DFT results

1. ZnO (P63mc) with Zr on 2.08% of the Zn sites (8.8×10²⁰ cm⁻³), periodic array of neutral dopants, at the undoped r2SCAN lattice, no spin-orbit coupling: TASK on r2SCAN geometries (remark: not checked against measurements) rigid-band Fermi level above the CBM of the pristine host at the same electron density 1.400 eV, density of states at E<sub>F</sub> with the host bands unperturbed and E<sub>F</sub> shifted to give the same electron concentration 2.5e+21 per eV per cm³